First-principles data

Task: estimate the PET-MAD-S 1.6+D3(BJ) (machine-learned potential) result for C6H4S4 (P2_1/c, no. 14) (P = 1.5 GPa) (remark: without LO-TO splitting).
Answer: ω_max(Γ) 3241 cm^-1